{"formula": "PbTiO3", "sg": "R3m", "case": "+2% uniaxial strain along [0001]", "xc": "DFT-PBEsol", "lattice constant a [Å]": 5.544, "lattice constant c [Å]": 7.035, "density [g/cm³]": 8.063, "mean distance to the nearest neighbour [Å]": 1.989, "shortest distance from O to its first shell of neighbours [Å]": 1.862, "longest distance from O to its first shell of neighbours [Å]": 2.131, "measured": "unstrained PbTiO3 (P4mm): density 7.9 g/cm³ (single crystal)"}